Simulation summary

Within PBE, Sn2CGe (space group Cm) (remark: doubtful: it includes the strain energy of another functional's geometry) is found to have an enthalpy of formation of 0.6 eV/atom.
Hg2STe (space group P4/mmm) was studied in PBEsol, where its enthalpy of formation equals 0.0 eV/atom.